Calculated properties

Task: estimate the DFT-LDA result for a neutral O vacancy (site 1 of 4) in O2I [P21/c] (24-atom cell, O-rich) (remark: doubtful: it includes the strain energy of another functional's geometry).
Answer: formation energy 0.9 eV

Q: What does GGA-PBEsol give for a neutral Rb vacancy (next to 4 As, 2 Cs, 4 Cu and 5 Rb) in Cu₂Rb₃CsAs₂ [Pm] (vs. pure elements, 32 atoms/cell)?
A: The formation energy is 1.0 eV.